Calculated properties

crystal & system & method & remark & electronic energy of the fourth transition state (In–O bond breaking) with respect to the isolated reactants [kJ/mol] \\
\hline
the aqueous cleavage of the In-O bond of In(OH)2(H2O)-OSi(OH)3 (a cluster model of a silicate of In) by H2O2 (keeping its O-O bond) & 3 further explicit waters, etchant at 1 mol/L, a path on which the metal first binds the new group & ωB97M-V/SMD//B3LYP-D4 & this method missed its lab check; a structure keeps a stray imaginary mode; includes the metal's uptake of water; the metal may hold too few waters; forms with a further bridge, which can be much lower, were left out & -65.8 \\